When Ba2Ta5Nb10O32 in R3 is calculated with r2SCAN, the cell volume per atom is 12.8 Å^3/atom.
We ran r²SCAN+rVV10 on orthorhombic BeMg2TeSe2 in Imm2, orthorhombic (temperature: 300) and found that its κL,c(300 K) from DFT (r2SCAN) + phonon BTE is 15.12 W m⁻¹ K⁻¹.
We ran r2SCAN on a monoclinic Cs5ScWO10B2(102) slab in P2_1, monoclinic and found that its γ_surf is 0.19 J/m2.
When orthorhombic WTiGe2Si2 in F222, orthorhombic is calculated with PBEsol, the bulk modulus B0 is 169 GPa.